Computed values

1. wz-CoO(0001) with 5.7 bridging OH nm⁻², as a model of the native oxide on cobalt, reaction O-H* + Ru(tmm)(CO)3 → O-Ru(CO)3(tmm·H)* (Ru(tmm)(CO)3 = tricarbonyl(trimethylenemethane)ruthenium) at a full inhibitor layer of acetic acid (bound by AcOH + OH* → C2H3O2* + H2O; 5.7 per nm²), less one molecule per cell,, 1.40 nm² cell, gas at 10 Pa: transition-state theory on HSE06-D3(BJ)//r2SCAN+rVV10 (remark: not checked against measurements; a higher saddle may lie on the way; an unconfirmed saddle; other bonds change too; with estimated vibrations) log10 of the net turnover frequency in s⁻¹ at 150 °C, neglecting competing reactions -15.8, log10 of the net turnover frequency in s⁻¹ at 250 °C, neglecting competing reactions -13.0, log10 of the net turnover frequency in s⁻¹ at 350 °C, neglecting competing reactions -11.1
2. CH3CHCH* dissociation to CH3CCH* + H* over ε-TaN(10-11) with N termination: r2SCAN+rVV10//rev-vdW-DF2 (remark: the same calculation in rev-vdW-DF2 missed its lab check) activation barrier relative to the adsorbed reactant 0.57 eV